DFT results

orthorhombic niobium vanadium phosphide NbV2P (No. 63), under biaxial strain of -2% in the (001) plane by optPBE-vdW → density of states N(E) averaged over approximately E_F ± 0.2 eV 0.588 states/eV per atom
monoclinic Fe3Cu5 intermetallic (No. 10), at 4 GPa by DFT-PBEsol (remark: doubtful) → maximum distance from Fe to its first-shell neighbors 2.575 Å, ΔV/V_0 -2.221 %
rhombohedral scandium indium gallium nitride Sc2In2GaN5 (No. 166) by DFT-PBEsol → enthalpy of formation -0.75 eV atom⁻¹
GaB3N2P2, free-standing 2D crystal, +2% in-plane uniaxial strain perpendicular to the shortest lattice vector by DFT-HSE06 (remark: doubtful) → E_vac − E_VBM 5.74 eV
triclinic palladium platinum nickel silicide PdPtNi2Si4 (No. 1) by DFT-HSE06 → calculated band gap 0.00 eV
monoclinic indium gallium nitride InGa4N5 (No. 8) by MACE-MPA-0 (machine-learned potential) → elastic Debye temperature θ_D 528.0 K
LiLa2FeO6 (R-3), +1.5% uniaxial strain along [0001] by HISS (remark: not the ground state) → net spin moment 0.30 μB per atom
monoclinic niobium molybdenum platinum germanide NbMo2Pt2Ge6 (No. 8) by PET-OMat-S (machine-learned potential) → isotropic shear modulus μ (Hill approximation) 45.81 GPa, Young's modulus E in the Hill approximation 123.8 GPa, ν_H 0.351, longitudinal sound velocity v_l (polycrystalline) 4.387 km s⁻¹, polycrystalline transverse sound velocity 2.102 km s⁻¹, elastic Debye temperature θ_D 278.3 K
orthorhombic cadmium beryllium selenide Cd3Be2Se5 (No. 44) by DFT (LDA) → calculated smallest valence-to-conduction band gap at the same k-point 0.993 eV
orthorhombic YPdGeSi (No. 63), under biaxial strain of +0.5% in the (010) plane by DFT-r2SCAN → density of states N(E) averaged over approximately E_F ± 0.2 eV 0.279 states/eV per atom, E_strain 0.257 meV atom⁻¹, direction-averaged in-plane stress σ_ip (positive for tension) 0.473 GPa
tetragonal HfTiRuCo intermetallic (No. 99) by RPA@r2SCAN → enthalpy of formation -0.51 eV atom⁻¹
2H-CuAlO2 (P63/mmc), +1% biaxial strain in the (10-10) plane by HSEsol → calculated band gap 3.33 eV